Computed values

Si5C4Ge in Cm
functional: revTPSS
remark: doubtful: it includes the strain energy of another functional's geometry
formation energy from the elements: -0.08 eV/atom

Sr2MnReO6 in Fm-3m
functional: DFT-PBEsol
remark: doubtful
DOS near EF (about ±0.2 eV): 0.355 states/eV per atom
spin polarisation in the vicinity of the Fermi level: -13.13 %
largest single-site spin moment (m_max): 2.857 μB